TaNbO5 (Pm), neutral Nb vacancy, 28-atom cell, from the pure elements
functional: DFT-PBE
remark: doubtful: it includes the strain energy of another functional's geometry
formation energy: 14.95 eV

HfTe$_5$ (Cmcm), neutral Te vacancy (next to 1 Hf and 5 Te), tellurium-rich, 36 atoms/cell
functional: r²SCAN+D3(BJ)
remark: doubtful
formation energy: 1.03 eV

NbW$_2$MoSe$_8$ (Pmm2), neutral W vacancy (site 1 of 2), 24-atom cell, chemical potentials of the pure elements
functional: PET-OMat-S (machine-learned potential)
remark: doubtful: it includes the strain energy of another functional's geometry
formation energy: 4.27 eV

GaAl$_5$As$_6$ (P3m1), neutral Ga-on-As antisite (site 1 of 6), 48-atom cell, chemical potentials of the pure elements
functional: MACE-MPA-0 (machine-learned potential)
formation energy: 1.97 eV

stishovite (SiO2) (P42/mnm), neutral Si vacancy, 24-atom cell, Si-rich
functional: RPBE
remark: doubtful: it includes the strain energy of another functional's geometry
formation energy: 12.95 eV

GeSi$_5$N$_8$ (I$\bar{4}$), neutral N vacancy (next to 1 Ge and 2 Si), 28-atom cell, chemical potentials of the pure elements
functional: DFT (LDA)
remark: doubtful: it includes the strain energy of another functional's geometry
formation energy: 4.95 eV

Mg2SnSiAs4 (C2), neutral Si-on-Sn antisite, under -3% of biaxial strain in the (110) plane, 32-atom cell, from the pure elements
functional: DFT-PBE
remark: doubtful: it includes the strain energy of another functional's geometry
formation energy: -0.27 eV

Cd$_2$SnS$_3$ (P$\bar{3}$m1), neutral Ar at an interstitial site, 24-atom cell, chemical potentials of the pure elements
functional: DFT-PBEsol
formation energy: 3.68 eV